Simulation summary

SnHfO₄ [Cmmm], (1 0 0) facet, d_slab = 6.8 Å
functional: optB88-vdW
electron affinity: 6.4 eV

4H-ZnS, (10-10) facet, d_slab = 13.3 Å
functional: HSEsol
electron affinity: 3.7 eV
experiment: ZnS (phase not stated): electron affinity 3.9 eV (300 K)

MoVO₅ [P4/n], sheet, 1-layer slab
functional: r2SCAN+D3(BJ)
electron affinity: 5.5 eV

rutile HfO₂, (0 0 1) facet, d_slab = 8.0 Å
functional: PBEsol
electron affinity: 2.0 eV
experiment: HfO2 (phase not stated): electron affinity 2.5 eV

SnAg₂BaSe₄ [I222], (0 1 0) facet, d_slab = 11.1 Å
functional: AM05
electron affinity: 3.9 eV

CdI₂, Al atom occupying a Cd lattice site in a sheet, 14.3% Al-doped, at an in-plane biaxial strain of +2.25%
functional: PBEsol
electron affinity: 4.2 eV

Ti₅Te₄ [I4/m], (0 0 1) facet, d_slab = 3.7 Å
functional: optB88-vdW
electron affinity: 4.0 eV

ordered In₀.₅Ga₀.₅Se, sheet
functional: r2SCAN+rVV10
remark: doubtful
electron affinity: 3.6 eV

alpha-quartz SiO2 [P3121], (10-10) surface, 10.0 Å film
functional: PBE
electron affinity: 4.0 eV
experiment: SiO2 (amorphous): electron affinity 0.9 eV (298 K)

WSSe [Cm], sheet, N = 2 layers
functional: LDA
remark: doubtful
electron affinity: 4.0 eV

θ-Al₂O₃ [C2/m], (0 0 1) facet, d_slab = 11.0 Å
functional: PBEsol
electron affinity: 4.1 eV
experiment: Al2O3 (phase not stated): electron affinity 1.92 eV

ordered In₀.₄Al₀.₆As [Imm2], (1 0 0) facet, d_slab = 8.3 Å
functional: PBEsol
electron affinity: 4.1 eV

Al₄PN₃, sheet
functional: PBEsol
electron affinity: 3.3 eV

ordered InTe₀.₅S₀.₅, sheet
functional: MS2
electron affinity: 3.5 eV

tetragonal LaOCl [P4/nmm], (101) surface, 14.2 Å film
functional: BLYP
electron affinity: 1.9 eV

AlInTe₃ [Cm], sheet, 1-layer slab
functional: LDA
electron affinity: 5.1 eV